{"compound": "CuCoSi2", "system": "slab model of the (010) surface, around 11 Å in thickness, indices relative to the ordered structure's axes, outermost Cu exchanged for Li", "method": "PBE", "work function [eV]": 2.52}
{"compound": "c-BAs(110) surface", "system": "15.2 Å thick layer", "method": "HSE03", "computed smallest direct gap [eV]": 2.027, "experiment": "bulk BAs (F-43m): smallest direct gap = 4.12 eV (298 K, ellipsometry)"}
{"compound": "alpha-PbO2-type GeO2(001) surface", "space_group": "Pbcn", "system": "9.6 Å thick layer", "method": "PBE", "remark": "doubtful: it includes the strain energy of another functional's geometry", "surface energy [J/m2]": 1.11}
{"compound": "TaHfS2Te2", "space_group": "P2/m", "system": "two-dimensional structure, 1L nanosheet", "method": "r2SCAN+D3(BJ)", "computed band gap [eV]": 0.00}
{"compound": "Zn4CdSSe4(100) surface", "space_group": "Imm2", "system": "4.1 Å thick layer", "method": "PBE+D3", "electron affinity [eV]": 3.29}
{"compound": "GaInSeTe", "system": "neutral antisite selenium on the tellurium sublattice in a sheet, 36-atom simulation cell", "method": "PBEsol", "height between the outermost atoms [Å]": 5.239, "mean outward shift of the defect site's first shell of neighbours [Å]": -0.029, "largest shift of a host atom [Å]": 0.045}
{"compound": "WMo2", "space_group": "I4/mmm", "system": "Ta substituting for Mo, 1 in 18", "method": "PBEsol", "lattice constant a [Å]": 3.143, "lattice constant c [Å]": 9.438, "mean distance from the doped site to its 8 nearest neighbours [Å]": 2.742, "change in volume per atom [%]": 0.506}
{"compound": "NiAs-type PbPt(10-10) surface", "system": "7.5 Å thick layer", "method": "PBEsol", "computed band gap [eV]": 0.00}
{"compound": "zinc-blende InP", "space_group": "F-43m", "system": "(110) surface, 4.2 Å film", "method": "LDA", "ionization energy [eV]": 5.60, "experiment": "ionisation energy = 5.77 eV (single crystal, (110) face, 1x1 surface)"}
{"compound": "hcp Cd(10-10) surface", "system": "10.2 Å thick layer", "method": "PBEsol", "work function [eV]": 4.18, "experiment": "Cd (P63/mmc): work function = 4.22 eV (relatively uncertain, contact potential difference)"}
{"compound": "WGeSi", "space_group": "Cm", "method": "PET-MAD-S 1.6 (machine-learned potential)", "energy of formation [eV/atom]": -0.07}
{"compound": "β-Y2Si2O7", "space_group": "C2/m", "system": "Ga substituting for Si, 12.5% Ga", "method": "LDA", "net spin moment of the cell [μB]": 0.971, "largest spin moment on one atom [μB]": 0.500}
{"compound": "rock-salt MgS(110) surface", "space_group": "Fm-3m", "system": "20.1 Å thick layer", "method": "HSE06@PBE", "computed band gap [eV]": 2.81}
{"compound": "orthorhombic Ag2SO4", "space_group": "Fddd", "system": "(010) surface, 14.2 Å film", "method": "PBEsol", "electron affinity [eV]": 4.92}
{"compound": "CuNiCo(11-20) surface", "space_group": "P3m1", "system": "4.9 Å thick layer", "method": "RPBE", "remark": "doubtful: it includes the strain energy of another functional's geometry", "surface energy [J/m2]": 2.14}
{"compound": "InBi", "space_group": "P4/nmm", "system": "(100) surface, 9.9 Å film", "method": "PBEsol", "work function [eV]": 3.98}
{"compound": "Hf2CN", "space_group": "R-3m", "system": "oxygen-for-carbon substitution, sublattice concentration 1/7", "method": "PBEsol", "substitution energy [eV]": -3.18}
{"compound": "HfZrSe2Te2", "space_group": "Pm", "method": "PBEsol", "density of states within about 0.2 eV of the Fermi level [states/eV per atom]": 0.215}
{"compound": "Li2CsCl3", "space_group": "Cmcm", "system": "manganese-for-lithium substitution, sublattice concentration 1/8", "method": "revPBE", "computed widest gap near the Fermi level [eV]": 1.605, "computed gap between filled and empty levels [eV]": 0.816}
{"compound": "Sb8Se6Te3S3", "system": "two-dimensional structure", "method": "PBE", "hole mass (harmonic mean over directions) [m_e]": 0.530}
{"compound": "TiHfN2", "space_group": "P2/m", "system": "neutral missing titanium atom (site 1 of 2), 24-atom supercell, elemental reference states", "method": "SevenNet-0 (machine-learned potential)", "defect formation energy [eV]": 3.03}
{"compound": "AgZr3", "space_group": "Pm-3m", "system": "neutral missing zirconium atom (site 2 of 2), Zr-rich case, periodic cell with 32 atoms", "method": "PBEsol", "defect formation energy [eV]": 1.87}
{"compound": "CuPt-ordered In2PAs(11-20) surface", "system": "6.3 Å thick layer", "method": "HSE06", "ionization energy [eV]": 5.40}
{"compound": "ReMoO6", "space_group": "P4mm", "method": "PBE", "density of states within about 0.4 eV of the Fermi level [states/eV per atom]": 0.175}
{"compound": "AlGa2ScO6", "space_group": "R3", "method": "PBE", "remark": "doubtful", "hole mass (harmonic mean over directions) [m_e]": 2.067}
{"compound": "Ni3Al4", "space_group": "C2/m", "method": "RPBE", "remark": "doubtful: it includes the strain energy of another functional's geometry", "energy of formation [eV/atom]": -0.37}
{"compound": "Hf3Se5S", "space_group": "P31m", "method": "MS2", "mean electron mass [m_e]": 0.45}
{"compound": "BiSbSeTe2", "space_group": "R3m", "system": "two-dimensional structure, 2 ML", "method": "PBE+D3(BJ)", "cleavage energy [J/m2]": 0.46}
{"compound": "Nb2CN(100) surface", "space_group": "Imm2", "system": "9.0 Å thick layer", "method": "PBE", "surface energy [J/m2]": 2.65}
{"compound": "NbTiO4(100) surface", "space_group": "I-4m2", "system": "3.9 Å thick layer", "method": "revPBE", "density of states within about 0.2 eV of the Fermi level [states/eV per atom]": 0.372, "largest spin moment on one atom [μB]": 0.001}
{"compound": "AlInBN3", "space_group": "Cm", "method": "PBEsol", "bulk modulus [GPa]": 162}
{"compound": "MgCdSe2", "space_group": "P3m1", "system": "(11-20) surface, 6.5 Å film", "method": "LDA", "electron affinity [eV]": 4.08}